Calculated properties

When a vanadium atom occupying an In lattice site in bixbyite indium sesquioxide (Ia-3, #206) (24d site, 6-fold O coordination, mean distance 2.19 Å) is calculated with r2SCAN meta-GGA, the Bader charge of the V atom (defect charge +2) is 2.35 e.
We ran r2SCAN meta-GGA on a vanadium atom occupying a Zr lattice site in baddeleyite (zirconium oxide) and found that its Bader charge of the V atom (defect charge +1) is 2.34 e, its Bader charge of the V atom (defect charge 0) is 2.18 e, its Bader charge of the V atom (defect charge -1) is 1.95 e and its Bader charge of the V atom (defect charge -2) is 1.59 e.
We ran r2SCAN meta-GGA on a vanadium atom occupying a Ge lattice site in zincblende GeSi and found that its Bader charge of the V atom (defect charge -1) is 0.94 e.
When a vanadium interstitial defect in silicon is calculated with r2SCAN meta-GGA (remark: this charge state isn't settled; may be far off, from a poor partition), the Bader charge of the V atom (defect charge +1) is 0.93 e and the Bader charge of the V atom (defect charge 0) is 0.78 e.